BaCr2As2 (barium chromium arsenide) (I4/mmm, no. 139) | r²SCAN | compression modulus: 55 GPa
Ga3C (gallium carbide) (P-3m1, no. 164) | r²SCAN | heat of formation: 0.40 eV per atom
Bi2NiHfO6 (Pc) | r²SCAN+U+rVV10 | maximum atomic magnetic moment μ_max: 1.68 Bohr magnetons | net magnetization: 0.00 T | min(E_non-FM) − EFM: -40 meV per magnetic atom
CaGeMn2N4 (P1, no. 1) | r²SCAN | mass density: 5.09 g cm⁻³ | decomposition energy ΔEd (compound minus competing phases): 100 meV/atom | crystal binding energy relative to isolated atoms: 4.54 eV per atom | density of states at the Fermi energy: 0.12 per eV per atom